DFT results

We ran SevenNet-0 (machine-learned potential) on HfTaNb2N4 (P4/mmm) and found that its heat of formation is -1.2 eV per atom. When Ge₃Se₂O₄ (#5) is calculated with DFT-LDA (remark: doubtful: it includes the strain energy of another functional's geometry), the heat of formation is -1.2 eV per atom.